{"formula": "In4PAsSb2", "sg": "I-42m", "xc": "DFT (r2SCAN)", "theoretical energy separation between the highest filled and lowest empty states [eV]": 0.000}
{"formula": "SnSTe", "sg": "R3m, no. 160", "case": "neutral vacancy on the S sublattice (site 2 of 2), 24-atom cell, μi = μi(pure element)", "xc": "DFT (r2SCAN)", "ΔEf [eV]": 1.28}
{"formula": "MgRh4Se8", "sg": "F-43m", "case": "(001) surface, 5.2 Å film", "xc": "rMS-RPBEl", "work function Φ [eV]": 4.84}
{"formula": "TeO3", "case": "Cl substitutional on O in a sheet, 1 in every 24 substituted", "xc": "hybrid DFT (HSE06)", "remark": "doubtful: it includes the strain energy of another functional's geometry", "ΔE_sub [eV]": 2.39}
{"formula": "La3CuSiS7", "sg": "P6_3, no. 173", "case": "As substitutional on S (site 3 of 3), 1 in every 28 substituted", "xc": "PBEsol0", "remark": "doubtful", "theoretical largest spacing between adjacent energy levels near the Fermi level [eV]": 1.737}
{"formula": "ordered W0.8Mo0.2C", "sg": "P-6m2, no. 187", "case": "O substitutional on C (site 1 of 3), 5% O-doped", "xc": "DFT (r2SCAN)", "near-Fermi-level density of states (DOS, window half-width ≈ 0.4 eV) [states/eV per atom]": 0.116}
{"formula": "BaYBi", "sg": "I4/mmm, no. 139", "case": "(100) surface plane, d_slab = 9.8 Å", "xc": "DFT-LDA", "work function Φ [eV]": 2.07}
{"formula": "ordered Cs0.5Li0.5CuBr2", "sg": "I222, no. 23", "case": "(100) surface plane, d_slab = 9.8 Å", "xc": "PET-OMat-S+D3(BJ) (machine-learned potential)", "specific surface energy [J m-2]": 0.35}
{"formula": "Ir", "sg": "P6_3/mmc, no. 194", "case": "(0001) surface plane, d_slab = 4.4 Å", "xc": "optPBE-vdW", "near-Fermi-level density of states (DOS, window half-width ≈ 0.2 eV) [states/eV per atom]": 1.537}
{"formula": "W4AlSe8", "sg": "F-43m, no. 216", "xc": "DFT (PBEsol)", "lowest q = 0 optical phonon frequency ν_opt (minus sign if imaginary) [1/cm]": 34.97}
{"formula": "SrSnF6", "sg": "R-3", "case": "In substituting for Sn, 1 in 4", "xc": "MACE-MPA-0 (machine-learned potential)", "ΔE_sub [eV]": 2.60}
{"formula": "Ag2H2F5", "sg": "Immm, no. 71", "case": "(010) surface plane, d_slab = 9.6 Å", "xc": "r2SCAN+SOC", "remark": "doubtful: it includes the strain energy of another functional's geometry", "specific surface energy [J m-2]": 0.18}
{"formula": "BeZn2Se3", "sg": "P3m1", "xc": "DFT (PBEsol)", "Voigt–Reuss–Hill shear modulus [GPa]": 33.55, "VRH Young's modulus [GPa]": 86.58, "isotropic Poisson ratio (VRH)": 0.290, "longitudinal sound velocity vl (polycrystalline) [km/s]": 4.729, "S-wave velocity of the polycrystalline material [km/s]": 2.570, "Debye characteristic temperature from elastic data [K]": 311.8}
{"formula": "Nb3Cr5N4", "sg": "P4mm", "case": "Ti substituting for Cr (site 2 of 5), 1 in 20", "xc": "PBEsol+DMFT", "long-time d-shell moment in the paramagnet (maximum over sites) [Bohr magnetons]": 2.543, "instantaneous d-shell moment (maximum over sites) [Bohr magnetons]": 2.986}
{"formula": "CsHgTlCl6", "sg": "P312, no. 149", "case": "(11-20) surface plane, d_slab = 3.4 Å", "xc": "N12-SX", "ionisation energy [eV]": 8.03}
{"formula": "Sc2Ti2N3", "sg": "P-1, no. 2", "xc": "DFT (r2SCAN)", "near-Fermi-level density of states (DOS, window half-width ≈ 0.4 eV) [states/eV per atom]": 0.394}
{"formula": "MnPt2Se6", "case": "neutral vacancy on the Pt sublattice in a sheet, simulation box of 27 atoms", "xc": "DFT (PBEsol)", "net spin magnetic moment per cell [Bohr magnetons]": 9, "max. atomic spin moment ms [Bohr magnetons]": 3.005}
{"formula": "MnGaSn", "sg": "I4/mmm, no. 139", "case": "(001) surface plane, d_slab = 12.2 Å", "xc": "DFT (PBEsol)", "specific surface energy [J m-2]": 0.97}
{"formula": "MgZrAl", "sg": "P-62m, no. 189", "case": "(10-10) surface plane, d_slab = 13.6 Å", "xc": "hybrid DFT (HSE06)", "work function Φ [eV]": 3.94}
{"formula": "Zr2NbMoS8", "sg": "Imm2, no. 44", "case": "neutral vacancy on the S sublattice (site 1 of 4), 24-atom cell, μi = μi(pure element)", "xc": "rVV10", "ΔEf [eV]": 2.81}
{"formula": "Ag3TeSe3Br", "sg": "R3m, no. 160", "case": "Sb substitutional on Se, 1 in every 12 substituted", "xc": "LAK", "remark": "doubtful: it includes the strain energy of another functional's geometry", "ΔE_sub [eV]": 0.95}
{"formula": "Sb2ScBiSe3Te3", "sg": "Pm, no. 6", "xc": "r2SCAN+D3(BJ)", "ΔEf [eV per atom]": -0.63}
{"formula": "ZrNb3CN3", "sg": "P3m1", "case": "(11-20) surface, 6.1 Å film", "xc": "MS-B86bl", "work function Φ [eV]": 3.65}
{"formula": "ordered PbS0.25Se0.25Te0.5", "sg": "Cm, no. 8", "xc": "DFT (r2SCAN)", "remark": "doubtful: it includes the strain energy of another functional's geometry", "ΔEf [eV per atom]": -0.56}